Calculations on Y₂HfRh₂ [No. 127] with r²SCAN yield a computed band gap including spin-orbit coupling of 0.00 eV.

With r²SCAN, we obtain for CaNiPd₂Ga₄ [No. 166] a ΔEf of -0.55 eV/atom.

Calculations on Ba₂DyWO₆ [No. 12] with r2SCAN+U yield an effective mass of electrons of 0.82 mₑ.

With r2SCAN+rVV10, we obtain for SrSn₂Br₆·5H₂O [No. 15] a me* along a of 1.1 mₑ, an electron effective mass along b of 1.3 mₑ and an out-of-plane (⊥ ab) electron effective mass m* of 30 mₑ.

Calculations on Zr₄TaIn₃ [No. 139] with r²SCAN yield a V/N of 21.5 Å³ per atom.

With HSE06, we obtain for BaBePuN₃ [No. 11] a computed Eg of 0.88 eV.

With HSE06, we obtain for CuZrVS₄ [No. 74] a computed Eg of 0.31 eV.

Calculations on K₃Zn₂HF₆ [No. 139] with r²SCAN yield an effective mass of electrons of 0.60 mₑ.

With r2SCAN+U, we obtain for wurtzite cobalt monoxide an O quadrupolar coupling magnitude of 0.099 MHz and a highest-frequency O NQR line of 0.026 MHz.

With r²SCAN, we obtain for YNiIn₅ [No. 123] an interband contribution to ε2 at 0.5 eV of 41, an interband contribution to ε2 at 0.75 eV of 36, an interband contribution to ε2 at 1 eV of 33, an interband contribution to ε2 at 1.25 eV of 30, an interband contribution to ε2 at 1.5 eV of 30 and an interband contribution to ε2 at 2 eV of 29.

Calculations on SrNi₂(PO₄)₂·2H₂O [No. 12] with r2SCAN+U yield an electron occupation of the 2p subshell per oxygen atom of 5.1 and a VBM-referenced center of mass of the occupied O 2p partial DOS of -3.49 eV.

With r²SCAN, we obtain for Y₄N₂Te₂S [No. 12] an electron density-of-states effective mass of 2.8 mₑ, a NC (300 K) of 1.2e+20 cm⁻³, a ΔE to next CB of 1.54 eV, a hole effective mass of 0.38 mₑ, a hole DOS effective mass of 0.95 mₑ and a hole effective density of states (Nv) at 300 K of 2.3e+19 cm⁻³.